DFT results

N occupying the oxygen site in a-InGaZnO4 (at an O site with original bond lengths of 1.84 and 1.88 Å (Ga–O) and 2.03 Å (Zn–O), E_F at the CBM, relative to ½N2 and ½O2) was studied in DD-PBE0 (remark: a learned potential made the glass; not checked against measurements, and a related check on crystals missed; a single hole may be bound too weakly; one site in one model), where its energy of formation for charge state 0 equals 4.83 eV.